Calculated properties

* NaAlSbH in P63mc: DFT (PBEsol) bulk modulus 29 GPa
* orthorhombic Ca$_2$CdBi$_2$ in Cmc2$_1$, orthorhombic: r2SCAN meta-GGA bulk modulus 32 GPa
* tetragonal HgZnSn$_2$Sb$_4$ in I$\bar{4}$, tetragonal: PET-OMat-S (machine-learned potential) bulk modulus 36 GPa
* cubic Hf$_2$MoFe in Fm$\bar{3}$m, cubic: HSE06 hybrid DFT bulk modulus 165 GPa